Computed values

Calculations on C<sub>14</sub>H<sub>13</sub>N<sub>5</sub>O<sub>5</sub>S [P-1, No. 2] with r2SCAN+rVV10 yield a nearest neighbours (H–N) of 1.03 Å, a nearest neighbours (C–H) of 1.08 Å, a nearest neighbours (C–O) of 1.22 Å, a nearest neighbours (C–N) of 1.34 Å, a nearest neighbours (C–C) of 1.38 Å and a nearest neighbours (O–S) of 1.44 Å.